Computed values

Within ωB97X-D3(BJ), gaseous CaBr⁻ (singlet, anion of: calcium monobromide) is found to have a Hirshfeld atomic charge of Ca of -0.47 e and a Hirshfeld atomic charge of Br of -0.53 e.